Computed values

Calculations on GeHfO₄ (P2₁/c, No. 14) with GGA-PBEsol yield a K_0 of 220 GPa. As measured, GeHfO4 (I41/a) has a bulk modulus of 242 GPa.
Calculations on ZrMoAl₆ (P4/mmm, No. 123) with HISS yield a volume of 15.8 Å³/atom.